DFT results

* amorphous HfO2 with 6.7 OH per nm², Ge2H6 adsorbed, 1.19 nm² cell, gas at 10 Pa: transition-state theory on HSE06-D3(BJ)//r2SCAN+rVV10 (remark: not checked against measurements; one patch of a glass that a learned potential made) base-10 logarithm of the equilibrium fractional coverage of the intact adsorbate at 250 °C, without reactions -4.3